First-principles data

| crystal | space group | system | theory | d(Ga–As) of the most stretched bond at shear strain γ = 35% [Å] |
|---|---|---|---|---|
| GaAs | F-43m | ordered alloy with Mg on 1 of 8 Ga sites, neutral Ga7MgAs8 cell of symmetry F-43m, in shear on (111) along [11-2], other stresses relaxed | r2SCAN | 2.635 |